| compound | symmetry | case | functional | remark | net spin magnetization integrated over the cell [μB] | highest spin magnetic moment among all atomic sites [μB] |
|---|---|---|---|---|---|---|
| GaAl₅As₄Sb₂ | P3m1 | lead on the aluminum site (Pb_Al) (site 2 of 5), 1 of 20 replaced | LDA | doubtful | 0.002 | 0.000 |